We ran transition-state theory on rev-vdW-DF2//r²SCAN+rVV10 (no better than guessing on published processes) on the initial uptake of HfCl4 after the inhibitor benzaldehyde (100 Pa; a full layer wherever it stays) on bare Ru(0001) versus amorphous HfO2 with 6.7 OH per nm² (precursor at 10 Pa) (remark: this method missed its lab check on sticking probabilities; first steps on ideal surfaces, not a film's selectivity; one patch of a glass that a learned potential made; this approach missed its lab check on selectivity; uptake on HfO2 may be too high; uptake on Ru(0001) may be too high) and found that its log10 uptake rate on Ru(0001) minus log10 uptake rate on HfO₂ at 150 °C is -6.7.